Simulation summary

| Crystal | Space group | Method | Atomic volume [Å³ per atom] |
|---|---|---|---|
| Ta3NbAs2P2 | #8 | DFT (PBEsol) | 16 |